rev-vdW-DF2 gives adsorbed CH2 on θ-CuAl2(101) with mixed Al/Cu termination a minimum adsorbate–surface C–Al distance of 2.03 Å, a minimum adsorbate–surface C–Cu distance of 2.09 Å and a r_max(C–H), adsorbate-internal bonds of 1.11 Å.

rev-vdW-DF2 gives Al(CH3CH(CH2)CH3)3Cl adsorbed at the Al termination of D0₂₃ ZrAl3(110) a minimum adsorbate–surface C–Al distance of 2.54 Å, a minimum adsorbate–surface Cl–Al distance of 2.34 Å, a r_max(Al–C), adsorbate-internal bonds of 2.06 Å, a length of the longest C-C bond within the adsorbed species of 1.55 Å and an Al–Cl bond length in the adsorbate of 2.38 Å.

rev-vdW-DF2 predicts that CH2CHNCH adsorbed on Al-terminated NiAl(100) has a minimum adsorbate–surface C–Al distance of 2.00 Å, a minimum adsorbate–surface N–Al distance of 1.97 Å, a r_max(C–H), adsorbate-internal bonds of 1.10 Å, a r_max(C–N), adsorbate-internal bonds of 1.48 Å and a C-C bond length of the adsorbed species of 1.41 Å.

rev-vdW-DF2 predicts that Al(C2H5)3 adsorbed on Al-terminated Al3Ti(110) precovered with 12.9 F per nm² (1.4 nm² cell) (remark: the surface itself rearranges; the search may have missed a lower arrangement of the layer; may include a further rebuilding of the surface) has a minimum adsorbate–surface C–Al distance of 2.36 Å, a minimum adsorbate–surface H–Al distance of 1.97 Å, a r_max(Al–C), adsorbate-internal bonds of 2.08 Å and a length of the longest C-C bond within the adsorbed species of 1.54 Å.

rev-vdW-DF2 predicts that Ru(chd)(CO)3 adsorbed on Al-terminated RuAl(100) precovered with 1.9 CH3CH(CH2)CH3 per nm² (1.61 nm² cell, chd: 1,3-cyclohexadiene) has a minimum adsorbate–surface C–Al distance of 2.07 Å, a minimum adsorbate–surface O–Al distance of 1.93 Å, a r_max(Ru–C), adsorbate-internal bonds of 2.26 Å, a length of the longest C-C bond within the adsorbed species of 1.53 Å and a r_max(C–O), adsorbate-internal bonds of 1.29 Å.